First-principles data

ZnTi₄GeC₂ [P6̄m2], N_C, 1 in 8 / PBEsol / DOS within ~0.4 eV of EF: 0.508 states/eV per atom
Ir₃Ru₃V₂ [P6̄m2], neutral vanadium-on-Ru antisite, 24-atom cell / PBEsol / DOS within ~0.4 eV of EF: 0.890 states/eV per atom
Ni₃Ge₂ [P2/c], Ga_Ge (6-fold site), 1 in 12 / r2SCAN+rVV10 / DOS within ~0.4 eV of EF: 0.473 states/eV per atom
Mo3SnS7Te [P3m1], Sb substituting for Mo (site 1 of 3), 16.7% Sb / mBEEF / DOS within ~0.4 eV of EF: 0.129 states/eV per atom
Chevrel-phase Mo₆NaSe₈, S_Se (next to 4 Mo), 1 in 16 / GFN1-xTB (tight binding) / DOS within ~0.4 eV of EF: 0.818 states/eV per atom
orthorhombic RuB₂, Ca_Ru, 1 in 8 / r²SCAN / DOS within ~0.4 eV of EF: 0.266 states/eV per atom
TiRu5Si4 [P4/mmm], Bi substituting for Si (site 2 of 2), 1 in 16 / PBEsol / DOS within ~0.4 eV of EF: 0.307 states/eV per atom
In₃AuSr₃Ge₂ [P31m], neutral V_Sr, 27-atom cell / LDA / DOS within ~0.4 eV of EF: 0.399 states/eV per atom
Au5Ag2Cu [C2/m], neutral Cu interstitial, 32-atom cell / HSE06 / DOS within ~0.4 eV of EF: 0.245 states/eV per atom
Al₂GaHf [I4/mmm], Si_Al, 1 in 18 / PBEsol / DOS within ~0.4 eV of EF: 0.281 states/eV per atom
HfTe₄ [C2/c], I_Te, 1 in 24 / HSE06 / DOS within ~0.4 eV of EF: 0.179 states/eV per atom
CoRhRuMo [Pmm2] / HSE06 / DOS within ~0.4 eV of EF: 0.499 states/eV per atom / formation energy referenced to the Pmm2 phases of MoRu₂Co and MoRh₂Co: 92.01 meV/atom